compound & space group & case & functional & remark & result & observed \\
\hline
LaAuRuO4 & Pbam & - & r²SCAN & - & magnetic moment per atom 0.0 Bohr magnetons per atom & - \\
Fe6GaAl5 & Cmmm & - & r²SCAN & - & bulk modulus 140 GPa & - \\
CoSn3 & I41/acd & - & r²SCAN & - & rigidity modulus 47 GPa; E 110 GPa & CoSn3 (phase not stated): Young's modulus = 98.5 GPa \\
LiSr3MoO6 & C2/c & - & HSE & - & theoretical lowest direct bandgap 1.47 eV & - \\
La2WO5(O2) & P2_12_12_1 & - & r2SCAN+rVV10 & - & theoretical lowest direct bandgap 2.44 eV & - \\
Mn4Fe3Sb3 & Amm2 & - & r2SCAN+rVV10 & the magnetic order is undecided & magnetic moment per atom 0.6 Bohr magnetons per atom & - \\
CrTc2O2F7 & C2/c & transition: Néel & HSE06 fit to orders, Monte Carlo & - & antiferromagnetic ordering temperature T_N by HSE06 total-energy mapping 308 K & - \\
(110) LiCd2InTe4 surface & Pmn2_1 & - & r²SCAN & - & IP 5.7 eV & - \\
Au2Al & Pnma & - & r²SCAN & - & atomic volume 16 Å^3/atom & - \\
V3Se5 & P-1 & - & r2SCAN+rVV10 & - & ΔHf -1.0 eV per atom & - \\
Ag2SiO3(O2) & P2_1 & - & r²SCAN & - & density 5.25 g/cm^3; E_compound − E_competing phases 96 meV per atom; cohesion energy 4.19 eV per atom & - \\
GeSb2Se6 & P1 & - & r2SCAN+rVV10 & - & density 5.03 g/cm^3; E_compound − E_competing phases 61 meV per atom; cohesion energy 3.07 eV per atom & - \\
(01-12) Zn2Co3IrS8 surface & R-3m & ISPIN = 1 & r²SCAN & may be polar & surface formation energy 1.1 J/m^2 & - \\
K5SiN3 & P2_1/m & - & r²SCAN & - & ΔHf -0.4 eV per atom & - \\
ZrOSe & P2_13 & - & r2SCAN+rVV10 & - & atomic volume 16 Å^3/atom & - \\
VSbF8 & P-1 & - & r2SCAN+rVV10 & - & theoretical lowest direct bandgap 0.90 eV & - \\